Calculated properties

Calculations on Si5GeN8 in Pm (+1.5% uniaxial strain parallel to [100]) with GGA-PBEsol yield a harmonic mean of the directional hole effective masses of 1.082 m_0, an energy relative to the unstrained structure of 2.059 meV/atom and a tension-positive uniaxial stress of 4.230 GPa.

In the lab, unstrained SiC (4H, P63mc) shows a hole mass of 1 m_e (density-of-states). With GGA-PBEsol, we obtain for 4H-carborundum in P63mc (+1.6% uniaxial strain parallel to [1-100]) a harmonic mean of the directional hole effective masses of 0.727 m_0, an energy relative to the unstrained structure of 3.483 meV/atom and a tension-positive uniaxial stress of 7.302 GPa.

Calculations on CdHgZn2S4 in P3m1 with GGA-PBEsol yield a harmonic mean of the directional hole effective masses of 0.276 m_0.

With GGA-PBE, we obtain for H2ZrTeO6 in R-3 (at 8 gigapascals) (remark: doubtful) a harmonic mean of the directional hole effective masses of 1.104 m_0.

Calculations on InScO3 in R32 with GGA-PBE (remark: doubtful) yield a harmonic mean of the directional hole effective masses of 1.458 m_0.

With GGA-PBEsol, we obtain for Pb3O4 in P42/mbc (+2% uniaxial strain along [100], other dimensions held) a harmonic mean of the directional hole effective masses of 1.157 m_0, an energy relative to the unstrained structure of 0.884 meV/atom and a tension-positive uniaxial stress of 0.892 GPa.

With GGA-PBE, we obtain for MgZn7O8 in Pm (uniaxial strain ∥ [010]: +1.6%, transverse dimensions constant) a harmonic mean of the directional hole effective masses of 0.538 m_0, an energy relative to the unstrained structure of 1.842 meV/atom and a tension-positive uniaxial stress of 2.968 GPa.

With MS2, we obtain for PbGeTi2O6 in I4mm a harmonic mean of the directional hole effective masses of 0.851 m_0.

With GGA-PBE, we obtain for barium dioxide in Pnma (at 1.5 gigapascals) (remark: doubtful) a harmonic mean of the directional hole effective masses of 2.479 m_0.

Calculations on LuBiSc2O6 in P4/mmm (in the LuBiAl2O6 lattice) with DFT-LDA (remark: doubtful) yield a harmonic mean of the directional hole effective masses of 0.781 m_0.

Calculations on Cd5ZnS3Se3 in P3m1 with DFT-LDA yield a harmonic mean of the directional hole effective masses of 0.231 m_0.

Calculations on PbTaAsO6 in P312 with GGA-PBE yield a harmonic mean of the directional hole effective masses of 0.615 m_0, a modulus of rigidity (Hill average) of 42.77 GPa, a Young's modulus (Voigt–Reuss–Hill average) of 112.5 GPa, an elastic stiffness constant C11 of 224.7 GPa and an elastic stiffness constant C12 of 118.1 GPa.

With mBJ, we obtain for Pb2TiSnO6 in I4/m (remark: doubtful) a harmonic mean of the directional hole effective masses of 0.913 m_0.

Calculations on In2Al3As5 in R3m with DFT-LDA yield a harmonic mean of the directional hole effective masses of 0.141 m_0.

Calculations on MgZnO2 in Pm (+2% (010) biaxial strain, out-of-plane dimension fixed) with GLLB-SC yield a harmonic mean of the directional hole effective masses of 1.137 m_0.

With r²SCAN, we obtain for AgCd2CCl in Imma (chemically ordered, Ima2) a harmonic mean of the directional hole effective masses of 1.123 m_0 and an energy per atom referenced to the P4mm atomic arrangement of -11.22 meV/atom.